Task: estimate the HSEsol result for MgAl2Se4 [R-3m].
Answer: calculated band gap 2.07 eV

Q: What does GGA-PBE give for rhombohedral Cs$_3$KSiS$_4$ [R3m]?
A: The volume is 36.3 Å³/atom.

Q: What does r2SCAN with independent particles and HSE06's gap give for K2HfS3 [C2/m] (gap: HSE06, wavelength: 589, thickness: 500)?
A: The spread of the onset of absorption between polarisations is 0.05 eV, the absorption coefficient at 589 nm is 0.00 per μm, the electronic permittivity by independent particles is 4.92 and the Abbe number is 12.0.

Q: What does GGA-PBE give for hexagonal BOI [P6$_3$/m]?
A: The magnetic moment is 0.00 μB/atom.

Q: What does GGA-PBE give for ReSi [Pm-3m]?
A: The density is 13.34 g/cm³, the energy above competing phases is 167 meV/atom, the cohesive energy is 6.35 eV/atom and the states at Fermi level is 0.59 per eV per atom.
Experimentally, ReSi (P213) has a density of 13.04 g/cm³ (X-ray).

Q: What does HSE06 give for hexagonal Mn$_2$GeTe$_3$ [P6$_3$/mmc]?
A: The calculated band gap is 0.81 eV.

Q: What does r2SCAN+U give for orthorhombic FeRuTa$_2$O$_8$ [Imm2]?
A: The formation energy is -2.43 eV/atom.

Q: What does r²SCAN give for Pa2Mo3Si4 [P21/c]?
A: The magnetic moment is 0.00 μB/atom.

Task: estimate the r²SCAN result for cubic Mn$_2$RuBe [F$\bar{4}$3m].
Answer: largest atomic moment 3.35 μB, magnetisation 0.01 T, size of the spin polarisation at Fermi level 85 % and lead of parallel spins over the best other order -283.7 meV per magnetic atom

Task: estimate the r2SCAN+D4 result for monoclinic NbTeSe [C2/m].
Answer: exfoliation energy 20.0 meV/Å²

Task: estimate the HSE06 result for CsRb4F5 [C2/m].
Answer: calculated band gap 7.63 eV

Q: What does r²SCAN give for KMg2Sb2 [P-3m1] (no spin)?
A: The volume is 32.9 Å³/atom.